Simulation summary

Crystal & Symmetry & Case & Theory & Result \\
\hline
tetragonal MnCo4Ga5 & P4/mmm, No. 123 & (110) facet, t_film = 4.0 Å & DFT (PBEsol) & average DOS within approximately ±0.2 eV of the Fermi level 1.414 states/eV per atom; spin polarization near E_F -68.72 %; largest single-site spin moment (m_max) 3.545 μ_B \\
monoclinic Hf2Bi3Sb3 & Cm, No. 8 & - & SCAN & average DOS within approximately ±0.4 eV of the Fermi level 0.463 states/eV per atom \\
mitrofanovite Pt3Te4 & R-3m, No. 166 & B_Te (site 2 of 2), on 1 of 16 sublattice sites & DFT (PBEsol) & substitution energy 2.01 eV \\
A15 Ta3Sn & - & Ca_Sn, on 1 of 8 sublattice sites & SCAN+rVV10 & average DOS within approximately ±0.4 eV of the Fermi level 0.881 states/eV per atom \\